Simulation summary

Calculations on scandium replacing tungsten (Sc_W) in alpha-tungsten diphosphide (25% Sc substitution) with PBEsol (remark: doubtful: the average over energy may be far from the value at the Fermi level itself, and can even change the other way) yield a N(E) within ~0.4 eV of EF of 0.281 states/eV per atom.